Computed values

At the r2SCAN+rVV10 level, a free-standing (010) film of 6 cation layers cut from antipolar orthorhombic (Pbca) HfO2 (indexed on a 10.0 × 5.2 × 5.0 Å cell, at -1.5% biaxial strain, bare) (remark: not checked against measurements) shows an interlayer separation Δz between cation planes 1 and 2 (plane 1 at the surface, two-face average) of 2.588 angstrom, an interlayer separation Δz between cation planes 2 and 3 (plane 1 at the surface, two-face average) of 2.652 angstrom and an interlayer separation Δz between cation planes 3 and 4 (plane 1 at the surface, two-face average) of 2.630 angstrom.

At the r2SCAN+rVV10 level, a freestanding Hf₀.₅Zr₀.₅O₂ membrane with (101) faces and 6 cation layers, derived from the polar oIII polymorph (Pca2_1) (polar axis c, Hf and Zr in alternate planes, 1×2 cell, with 1 × (O²⁻ added on the positive face and O²⁻ taken off on the negative face) per 74 Å² cell) (remark: not checked against measurements) shows a vertical distance from cation layer 1 to cation layer 2, counted from the surface with positive bound charge of 1.463 angstrom, a vertical distance from cation layer 2 to cation layer 3, counted from the surface with positive bound charge of 1.980 angstrom, a vertical distance from cation layer 3 to cation layer 4, counted from the surface with positive bound charge of 1.791 angstrom, a vertical distance from cation layer 4 to cation layer 5, counted from the surface with positive bound charge of 1.865 angstrom and a vertical distance from cation layer 5 to cation layer 6, counted from the surface with positive bound charge of 1.680 angstrom.

According to r2SCAN+rVV10, a freestanding ZrO₂ membrane with (010) faces and 2 cation layers, derived from the polar oIII polymorph (Pca2_1) (polar axis c, in-plane lattice relaxed, with areas as cut, bare) (remark: not checked against measurements; the film left that phase as it relaxed, and what it became depends on the search) has an interlayer separation Δz between cation planes 1 and 2 (plane 1 at the surface, two-face average) of 2.414 angstrom.